Compound, Symmetry, Case, Method, Result
orthorhombic ordered In0.25Al0.75N, No. 38, -0.8% uniaxial deformation along [100], PBEsol+SOC, calculated Eg (direct) 1.882 eV
orthorhombic CaCd3O4, No. 47, -, HSE06, formation energy -1.5 eV atom⁻¹
orthorhombic Ag2AlF5, No. 71, -, r2SCAN+D3(BJ)-ATM, formation energy -2.5 eV atom⁻¹
orthorhombic MgZn6O7, No. 44, -, MACE-MPA-0 (machine-learned potential), incompressibility 128 GPa